Within DFT (r2SCAN), Zr_Hf in Hf₂Nb₂TiC₅ (space group R3̄m) (25% Zr doping) is found to have an a-axis lattice constant of 3.201 Å, a c lattice constant of 39.11 Å, a mean dopant–neighbour distance over the 6 closest atoms of 2.315 Å and a relative variation of the volume per atom of 0.507 %.
a MgTe(010) slab (space group Pmmn) (slab thickness = 7.0 Å) was studied in DFT (LDA), where its CBM depth below vacuum equals 3.56 eV.